DFT results

Formula	System	Theory	Remark	Transition level below conduction band (+2/0, after any downhill hop at each charge) [eV]
oxygen vacancy (V_O) in low-density amorphous InGaZnO4 (ρ = 4.75 g/cm³)	mean over 6 sites with 2 In + 1 Ga around the O site	HSE06 hybrid DFT	a learned potential made the glass; not checked against measurements; the RPA puts such levels lower in energy	0.35